Crystal & Space group & Theory & Remark & E$_{mix}$ (ref. Li$_4$Cl$_3$Br and Na$_4$Cl$_3$Br, both Pm$\bar{3}$m) [meV atom⁻¹] \\
\hline
NaLi3Cl3Br & Pm-3m & DFT-LDA & doubtful: it includes the strain energy of another functional's geometry & 18.28 \\
ordered Na$_{0.5}$Li$_{0.5}$Cl$_{0.75}$Br$_{0.25}$ & P4/mmm, no. 123 & MACE-MPA-0+D3(BJ) (machine-learned potential) & doubtful: the cell and its end members may not have kept one structure & 28.26 \\
Na3LiCl3Br & P4/mmm & DFT-LDA & doubtful: it includes the strain energy of another functional's geometry & 20.58 \\